AgPdSnSe4 (Imma) by r2SCAN => volume-normalized absorption cross section of a small nanosphere in water (400–700 nm) 17 μm²/μm³, volume-normalized absorption cross section of a small nanosphere in water (700–1350 nm) 7.7 μm²/μm³
CaMg4Au2 (P42/mnm) by r2SCAN => volume-normalized absorption cross section of a small nanosphere in water (400–700 nm) 17 μm²/μm³, volume-normalized absorption cross section of a small nanosphere in water (700–1350 nm) 3.1 μm²/μm³
Pt3ZnSi5 (C2/c) by r2SCAN => volume-normalized absorption cross section of a small nanosphere in water (400–700 nm) 22 μm²/μm³, volume-normalized absorption cross section of a small nanosphere in water (700–1350 nm) 7.1 μm²/μm³
Hf2NiRhCu2Al2 (P-4m2) by r2SCAN => volume-normalized absorption cross section of a small nanosphere in water (400–700 nm) 15 μm²/μm³, volume-normalized absorption cross section of a small nanosphere in water (700–1350 nm) 6.0 μm²/μm³
Nb12MoAl3 (Pmmm) by r2SCAN => volume-normalized absorption cross section of a small nanosphere in water (400–700 nm) 12 μm²/μm³, volume-normalized absorption cross section of a small nanosphere in water (700–1350 nm) 3.2 μm²/μm³
ordered ScMg0.2Zn0.8 (P4/mmm) by r2SCAN => volume-normalized absorption cross section of a small nanosphere in water (400–700 nm) 21 μm²/μm³, volume-normalized absorption cross section of a small nanosphere in water (700–1350 nm) 6.1 μm²/μm³
LaY2In (Immm) by r2SCAN => volume-normalized absorption cross section of a small nanosphere in water (400–700 nm) 19 μm²/μm³, volume-normalized absorption cross section of a small nanosphere in water (700–1350 nm) 5.6 μm²/μm³
La2RhPt3Ga4 (P-4m2) by r2SCAN => volume-normalized absorption cross section of a small nanosphere in water (400–700 nm) 21 μm²/μm³, volume-normalized absorption cross section of a small nanosphere in water (700–1350 nm) 5.5 μm²/μm³
PaPuSe4 (P4/mmm) by r2SCAN+rVV10 => volume-normalized absorption cross section of a small nanosphere in water (400–700 nm) 12 μm²/μm³, volume-normalized absorption cross section of a small nanosphere in water (700–1350 nm) 2.4 μm²/μm³
BaAuAl6 (P4/mmm) by r2SCAN => volume-normalized absorption cross section of a small nanosphere in water (400–700 nm) 10 μm²/μm³, volume-normalized absorption cross section of a small nanosphere in water (700–1350 nm) 5.8 μm²/μm³
Cu3Ga (P63/mmc) by r2SCAN => volume-normalized absorption cross section of a small nanosphere in water (400–700 nm) 25 μm²/μm³, volume-normalized absorption cross section of a small nanosphere in water (700–1350 nm) 1.3 μm²/μm³
AgZn4Al (C2/c) by r2SCAN => volume-normalized absorption cross section of a small nanosphere in water (400–700 nm) 6.4 μm²/μm³, volume-normalized absorption cross section of a small nanosphere in water (700–1350 nm) 3.0 μm²/μm³
Ti2NbSi6 (C222) by r2SCAN => volume-normalized absorption cross section of a small nanosphere in water (400–700 nm) 9.6 μm²/μm³, volume-normalized absorption cross section of a small nanosphere in water (700–1350 nm) 5.6 μm²/μm³
ordered Ba0.5Sr0.5Mg3 (Amm2) by r2SCAN => volume-normalized absorption cross section of a small nanosphere in water (400–700 nm) 31 μm²/μm³, volume-normalized absorption cross section of a small nanosphere in water (700–1350 nm) 3.6 μm²/μm³
Li4CdAl3 (P-4m2) by r2SCAN => volume-normalized absorption cross section of a small nanosphere in water (400–700 nm) 7.9 μm²/μm³, volume-normalized absorption cross section of a small nanosphere in water (700–1350 nm) 9.1 μm²/μm³
Ti2W2Mn (I4/mmm) by r2SCAN => volume-normalized absorption cross section of a small nanosphere in water (400–700 nm) 12 μm²/μm³, volume-normalized absorption cross section of a small nanosphere in water (700–1350 nm) 5.0 μm²/μm³
PrAgSb2 (P4/nmm) by r2SCAN+rVV10 => volume-normalized absorption cross section of a small nanosphere in water (400–700 nm) 14 μm²/μm³, volume-normalized absorption cross section of a small nanosphere in water (700–1350 nm) 6.6 μm²/μm³
WPdPt (Imm2) by r2SCAN => volume-normalized absorption cross section of a small nanosphere in water (400–700 nm) 8.6 μm²/μm³, volume-normalized absorption cross section of a small nanosphere in water (700–1350 nm) 3.4 μm²/μm³
Ag2Al3 (P1) by r2SCAN => volume-normalized absorption cross section of a small nanosphere in water (400–700 nm) 9.4 μm²/μm³, volume-normalized absorption cross section of a small nanosphere in water (700–1350 nm) 1.8 μm²/μm³
TaMoIrPt (Pmmm) by r2SCAN => volume-normalized absorption cross section of a small nanosphere in water (400–700 nm) 8.6 μm²/μm³, volume-normalized absorption cross section of a small nanosphere in water (700–1350 nm) 4.6 μm²/μm³
CaPd4Zn2Ga (R-3m) by r2SCAN => volume-normalized absorption cross section of a small nanosphere in water (400–700 nm) 30 μm²/μm³, volume-normalized absorption cross section of a small nanosphere in water (700–1350 nm) 4.9 μm²/μm³
VWFe (P4/nmm) by r2SCAN => volume-normalized absorption cross section of a small nanosphere in water (400–700 nm) 8.7 μm²/μm³, volume-normalized absorption cross section of a small nanosphere in water (700–1350 nm) 4.0 μm²/μm³
Ba2AuSb3 (Fmmm) by r2SCAN+rVV10 => volume-normalized absorption cross section of a small nanosphere in water (400–700 nm) 14 μm²/μm³, volume-normalized absorption cross section of a small nanosphere in water (700–1350 nm) 4.4 μm²/μm³
La4Sn5Ge2 (P2/m) by r2SCAN => volume-normalized absorption cross section of a small nanosphere in water (400–700 nm) 16 μm²/μm³, volume-normalized absorption cross section of a small nanosphere in water (700–1350 nm) 5.5 μm²/μm³